Calculated properties

Calculations on LiZr2S3 (space group P6322) with DFT (r2SCAN) yield a formation energy of -1.8 eV per atom. With LAK, we obtain for BaCaSi4 (space group Pnma) a calculated least direct gap of 1.34 eV and a calculated band gap with spin-orbit coupling of 1.25 eV. With r²SCAN+U, we obtain for Cu3O4 (space group P21) a magnetic moment of 0.0 μB per atom. With r²SCAN+rVV10, we obtain for MnNi2Bi (space group P-3m1) a magnetic moment of 1.2 μB per atom. With DFT (r2SCAN), we obtain for CrSi2N4 (space group Fd-3m) a shear modulus of 167.6 GPa and a Young's modulus of 421 GPa. With DFT (r2SCAN), we obtain for the (111) surface of Nb6VGe (space group Pm-3) a surface energy of 2.3 J/m². Calculations on Lu2Fe3Si4 (space group Cmcm) (double counting: fixed, bands: pbesol, kelvin: 600) with PBEsol+DMFT at 600 K with a fixed double counting yield a magnetic ions' share of the states at the poorer edge of the gap by DMFT, taken as 0 if there is no gap or a wide band sets it of 0.00 %. With hybrid DFT (HSE06), we obtain for Na5BO4 (space group I222) a calculated band gap of 3.7 eV. Calculations on BaMn3S4 (space group Ama2) with DFT (r2SCAN) yield a largest atomic moment of 4.12 μB, a magnetisation of 0.00 T and a lead of parallel spins over the best other order of -206 meV per magnetic atom. With DFT (r2SCAN), we obtain for CaTmMn2C2 (space group P-4m2) (remark: 4f moments left out) a magnetic moment of 0.0 μB per atom. Calculations on InW3O9 (space group P-3m1) with DFT (r2SCAN) yield a magnetic moment of 0.0 μB per atom. With the learned potential PET-MAD, at its own relaxed structure and not DFT's, we obtain for AlSi3N5 (space group P1) a volume in a learned potential, at its own relaxed structure of 10.53 Å³ per atom, a formation energy in a learned potential, at its own relaxed structures of -1.201 eV per atom and an energy above rivals in a learned potential, at its own relaxed structures of 147 meV per atom. With r²SCAN+rVV10, we obtain for the Ca2RuO3(OH)3 (01-15) surface (space group R3) (remark: may be polar) a surface energy of 0.9 J/m². With DFT (r2SCAN), we obtain for GeTcO4 (space group I41md) a density of 6.32 g/cm³, an energy above competing phases of 28 meV/atom and a cohesive energy of 5.27 eV/atom. Calculations on CuCoF3 (space group P-1) with r²SCAN+U yield a formation energy of -1.9 eV per atom. With DFT (r2SCAN), we obtain for the VCrCo2Si2 (120) surface (space group Pmn21) a surface energy of 2.4 J/m². Calculations on PdHf2O6 (space group P42/mnm) with DFT (r2SCAN) yield a volume of 12 Å³ per atom. Calculations on FeTa2Te6 (space group C2/m) with r²SCAN+rVV10 yield a formation energy of -0.3 eV per atom. With r²SCAN+U, we obtain for CuRh2O4 (space group I41/amd) a bulk modulus of 172 GPa. With DFT (r2SCAN), we obtain for Sc4ZrN2 (space group P3m1) (remark: the magnetic order is undecided) a largest atomic moment of 0.35 μB, a magnetisation of 0.10 T, a size of the spin polarisation at Fermi level of 11 % and a lead of parallel spins over the best other order of 1 meV per magnetic atom. With DFT (r2SCAN), we obtain for Cu2In (space group Fd-3m) a formation energy of 0.0 eV per atom. Experimentally, Cu2In (η, P63/mmc) has a formation enthalpy of -0.0829 eV/atom. With HSE06 with spin-orbit coupling, we obtain for SrSn6 (space group R-3m) a band gap by HSE06 with spin-orbit coupling of 0.00 eV and an inversion energy by HSE06 (negative if inverted) of -0.22 eV. Calculations on ScInO3 (space group R-3) with GW (G0W0@r²SCAN) yield a calculated band gap of 5.3 eV. With r²SCAN+rVV10, we obtain for GeTeSe4 (space group R-3m) a magnetic moment of 0.0 μB per atom.